Simulation summary

compound & system & method & remark & raw formation energy of an added H atom with respect to H$_{2}$ at 0 K [eV] \\
\hline
shorted MIM capacitor with a wurtzite Al$_{0.67}$Sc$_{0.33}$N(0001) dielectric and Pt(111) electrodes & 8 cation planes thick, ordered alloy with zigzag chains of the rarer cation, fcc Pt strained to fit the film, abrupt single-domain model, polarized from bottom to top, with one added H atom in the layer of cation plane 2 from the bottom, one per 55 Å², neutral cell & LDA on r2SCAN+rVV10 geometries & not checked against measurements & 0.09 \\
zero-bias MIM junction of FE Hf$_{0.5}$Zr$_{0.5}$O$_{2}$(001) (Pca2_1) with Mo(110) on both sides & 8 cation planes thick, ordered alloy, epitaxially strained bcc Mo, ideally abrupt interfaces, single polar domain, polarization with cubic fluorite as zero, directed toward the top, extra H atom between bottom-counted cation planes 4 and 5, one per 79 Å², neutral & PBEsol on r2SCAN+rVV10 geometries & not checked against measurements; includes a change in the film far from the defect & 1.04 \\